First-principles data

CHCHC(C)CHCH* → CHCHCCHCH* + C* on the Si-terminated (210) facet of HfSi in the b < c < a axis setting / rev-vdW-DF2 (remark: not checked against measurements; the surface itself rearranges) / Δ_rE for separately adsorbed species 0.15 eV
otherwise hydrogen-terminated diamond (111), reaction PH2* → PH* + H* (decomposition of an adsorbed fragment; the group's H moves to a surface C atom that is two bonds from its site) at two neighbouring top atoms (C-PH2 and bare C), computational cell spanning 0.88 nm^2 / rev-vdW-DF2//r²SCAN+rVV10 (remark: not checked against measurements) / reaction energy -0.81 eV
CH3C* → CH3* + C* on the Mo/Si-terminated (110) facet of tetragonal MoSi2 / RPBE//rev-vdW-DF2 (remark: not checked against measurements) / Δ_rE for separately adsorbed species 1.07 eV
β-Si3N4(0001) surface with 6.0 NH2/nm² and 6.0 NH/nm², reaction N-H* + N-Zr(C5H5)(NMe2)2* → (N)2Zr(C5H5)(NMe2)* + HNMe2 (later ligand exchange; following N-H* + ZrCp(NMe2)3 → N-Zr(C5H5)(NMe2)2* + HNMe2; the grafted Zr is bonded to one NH of the surface), computational cell spanning 1.50 nm^2 / RPBE//r²SCAN+rVV10 (remark: not checked against measurements; may be largely strain) / E(separated products) − E(initial state) -0.29 eV / reaction energy to the adsorbed products, before desorption -0.08 eV / desorption energy of the gas-phase product -0.21 eV
Si(100)-(2×1), with one F on each dimer atom, etch step (*Si)2(*SiF)SiF + F(g) → (*Si)2SiF2 + *SiF• (F• breaking the Si-Si dimer bond; biaxially strained by -2%), 1.14 nm² cell / RPBE//r²SCAN+rVV10 (remark: not checked against measurements) / reaction energy from separated reactants to product -3.50 eV
the reaction CH3OH* → CH3O* + H* on Mo(110) precovered with 7.1 CO per nm², 1.12 nm² cell / optB88-vdW//rev-vdW-DF2 (remark: not checked against measurements) / Δ_rE for separately adsorbed species -1.09 eV
cleavage of CH4* into CH3* and H* on the Al/Cu-terminated (101) surface of θ-phase CuAl2 / rev-vdW-DF2 (remark: not checked against measurements) / Δ_rE for separately adsorbed species 0.14 eV
reaction tmm* → CH2C(CH)CH2* + H* on Al/Cu-terminated η2-CuAl(001) (axes b < c < a), tmm: trimethylenemethane / rev-vdW-DF2 (remark: not checked against measurements) / Δ_rE for separately adsorbed species 0.92 eV
surface reaction AlFI3* → AlI3* + F* on aluminum-terminated D023-ZrAl3(110) / RPBE//rev-vdW-DF2 (remark: this method puts whole depositions too far uphill) / Δ_rE for separately adsorbed species -0.51 eV
amorphous Si40O40N18C10H14 cell representing SiOCN with 11 at.% H, reaction Si-C + H2S → Si-SH + H-C of one molecule with one Si-C bond, site picked for a low transition state and a low product: 1.98 Å bond, attacked Si coordinated by 2 O, 1 N and 1 C, leaving C coordinated by 2 H and 2 Si at 97°, 109°, 140° to the bond / r²SCAN on r²SCAN+rVV10 geometries (remark: the same calculation in r2SCAN+rVV10 missed its lab check on reaction energies; the glass is a bond-switching model; includes a lasting rearrangement of the glass) / product-state energy with the free molecule plus empty glass as the zero of energy (negative = more stable) -2.16 eV
decomposition step of surface-bound cyclic C(CH2CH3)(SiH2)CHCHCHCH to cyclic C(CH2CH3)(SiH)CHCHCHCH plus adsorbed H on Co/Si-terminated CoSi2(110) / r²SCAN+rVV10//rev-vdW-DF2 (remark: not checked against measurements) / Δ_rE for separately adsorbed species 0.04 eV
elementary step RhO(cod)(ads) → Rh(cod)(ads) + O(ads) on Rh(100), cod: 1,5-cyclooctadiene / RPBE//rev-vdW-DF2 (remark: this method puts whole depositions too far uphill) / Δ_rE for separately adsorbed species -0.18 eV
otherwise H-covered Si(110), reaction CH3* + H* → CH4(g) (recombinative desorption) at two top atoms that face each other across a trough (Ge-CH3 and Ge-H), 1.25 nm² cell / HSE06-D3(BJ)//r²SCAN+rVV10 (remark: not checked against measurements; a state with two lone dangling bonds may have a lower, spin-polarized form) / ΔE to the non-interacting products (reaction energy) 1.37 eV / reaction energy to the adsorbed products, before desorption 1.24 eV / desorption energy of the gaseous product 0.13 eV
otherwise H-covered 4H-SiC(0001) with bilayer steps, reaction SiH3* + H* → SiH2* + H2(g) (elimination from an adsorbed fragment; the group's H leaves with the other site's H) at an atom of a step's edge and a top atom bonded to it (C-SiH3 and Si-H), 2.62 nm² cell / ωB97M-V//r²SCAN+rVV10 (remark: not checked against measurements) / ΔE to the non-interacting products (reaction energy) 2.02 eV / reaction energy to the adsorbed products, before desorption 1.97 eV / desorption energy of the gaseous product 0.05 eV
organosilicate glass (SiCOH) with one methyl group to three Si (modelled as Si30C10O55H30), reaction Si-CH3 + CH3OH → Si-OCH3 + CH4 of one molecule with one Si-CH3 bond, mean over 3 typical bonds / r²SCAN on r²SCAN+rVV10 geometries (remark: the same calculation in r2SCAN+rVV10 missed its lab check on reaction energies; the glass is a bond-switching model) / final-state energy relative to the free reactant molecule and pristine glass (by-product in the gas phase, negative if exoergic) -1.20 eV
CH3CH2OH* → CH2CH2OH* + H* on Ru(0001) precovered with 1.3 cod nm⁻², 1.59 nm² cell, cod: 1,5-cyclooctadiene / optB88-vdW//rev-vdW-DF2 (remark: not checked against measurements) / Δ_rE for separately adsorbed species 0.00 eV
dissociation of adsorbed SiH3CH3 into adsorbed SiH2CH3 and H on CH2CHCH2-precovered Co/Si-terminated CoSi(100) (3.4 CH2CHCH2/nm²), periodic surface cell of 1.17 square nanometres / r²SCAN+rVV10//rev-vdW-DF2 (remark: not checked against measurements; the layer rearranges into a higher form than its reference, and a lower one may exist; the slab's lower magnetic state isn't used) / Δ_rE for separately adsorbed species -0.12 eV
hydrogenated amorphous silicon (a-Si:H) containing 10% hydrogen (H12Si108 supercell), reaction Si-H + NH3 → Si-NH2 + H2 of one molecule with one Si-H bond, one 1.5 Å site chosen for a low transition-state energy, attacked Si having nearest neighbours H (1.50 Å) and Si (2.35, 2.36, 2.38 Å), leaving H having 1 Si / rev-vdW-DF2 on r²SCAN+rVV10 geometries (remark: the same calculation in r2SCAN+rVV10 missed its lab check on reaction energies; a learned potential made the glass; some cells of the glass have a lower form) / final-state energy relative to the free reactant molecule and pristine glass (by-product in the gas phase, negative if exoergic) -0.41 eV
Ge(111) surface with each topmost Ge atom bonded to one H atom, etch step (*Ge)SiH(OH)2 → *GeH + Si(OH)2(g) (Si(OH)2 leaving), lateral cell size: 1.25 nm² / rev-vdW-DF2//r²SCAN+rVV10 (remark: r2SCAN+rVV10 missed its lab check on desorption) / net energy change of the reaction ending in isolated products 1.67 eV / desorption energy of the gas-phase product 0.22 eV
glassy SrTiO3, reaction Sr-O + NH3 → Sr-NH2 + H-O of one molecule with one Sr-O bond, for one 2.41 Å bond chosen for a low-energy transition state, attacked Sr bonded to 7 O, leaving O bonded to 2 Ti and 1 Sr at 106° and 159° to that bond / rev-vdW-DF2 on r²SCAN+rVV10 geometries (remark: the same calculation in r2SCAN+rVV10 missed its lab check on reaction energies; a learned potential made the glass; other bonds change too; the search is unsure in glasses with a metal; the attacked bond doesn't fully break) / product-state energy with the free molecule plus empty glass as the zero of energy (negative = more stable) 0.41 eV
reaction Al(CH3CH(CH2)CH3)2* + Ti(N(CH3)2)2Cl2* → Al(CH3CH(CH2)CH3)2Cl* + Ti(N(CH3)2)2Cl* on Al-terminated Al3Ti(110) / r²SCAN+rVV10//rev-vdW-DF2 (remark: this method puts whole depositions too far uphill) / Δ_rE for separately adsorbed species 0.01 eV
elementary step Mo(NH)(PF3)3* → Mo(NH)(PF3)2* + PF3* on the Mo/N termination of β-Mo2N(001) / RPBE//rev-vdW-DF2 (remark: this method puts whole depositions too far uphill) / Δ_rE for separately adsorbed species 0.10 eV
the reaction CH3C(CH2)CH3* → CH3C(CH2)CH2* + H* on Al/Ru-terminated RuAl(110) / rev-vdW-DF2 (remark: not checked against measurements) / Δ_rE for separately adsorbed species -0.46 eV
reaction Co(CH3N(CH2)CH2CH2N(CH3)CH3)* → Co* + CH3N(CH2)CH2CH2N(CH3)CH3* on Al/Co-terminated CoAl(110) precovered with 4.4 AlCl per nm², periodic surface cell of 0.91 square nanometres / r²SCAN+rVV10//rev-vdW-DF2 (remark: this method puts whole depositions too far uphill; the energy of spin polarization is rev-vdW-DF2's; the slab's lower magnetic state isn't used) / Δ_rE for separately adsorbed species 0.48 eV